calcium plumbate (Ca2PbO4) [Pbam] by SCAN → mean electron mass 0.39 m_e
β-strontium disilicide, +1.2% uniaxial strain along [001] by PBE → density of states within about 0.2 eV of the Fermi level 0.308 states/eV per atom, energy relative to the unstrained cell 1.181 meV/atom, uniaxial stress, positive in tension 1.483 GPa
MgCd2ZnS4 [Cm], on the lattice of MgCd2ZnSe4 by TPSS → mean electron mass 0.17 m_e
Tl2TeCl6 [Fm-3m], +2% uniaxial strain along [001], other dimensions held by LDA → energy relative to the unstrained cell 0.957 meV/atom, uniaxial stress, positive in tension 0.760 GPa
Nd2VCrO6 [P4/mmm], at 8 GPa by PBE → net moment 1.05 μB/atom
GeZnO2 [P4/nmm] by LDA → density of states within about 0.2 eV of the Fermi level 0.144 states/eV per atom
Cd2ZnSeTe2 [Imm2], +2% biaxial strain in the (100) plane by LDA (remark: doubtful: the gap is so narrow that the bands may be inverted) → hole mass (harmonic mean over directions) 0.089 m_e
Hf3Ta2Se8Te2 [P3m1], at 1.5 GPa by PBEsol → density of states within about 0.4 eV of the Fermi level 0.378 states/eV per atom
YScAlN3 [P3m1] by r²SCAN+D3(BJ) → mean electron mass 0.31 m_e
InGa3P3Sb [Pmm2] by PBE → theoretical band gap 0.00 eV
HfZrGeSiO8 [I-4], +0.8% biaxial strain in the (001) plane by HSE06@PBE → theoretical smallest direct gap 6.150 eV
TaWS4 [P-6m2], -1.5% biaxial strain in the (0001) plane by rev-vdW-DF2 → density of states within about 0.2 eV of the Fermi level 0.402 states/eV per atom, energy relative to the unstrained cell 7.654 meV/atom, mean in-plane stress, positive in tension -4.318 GPa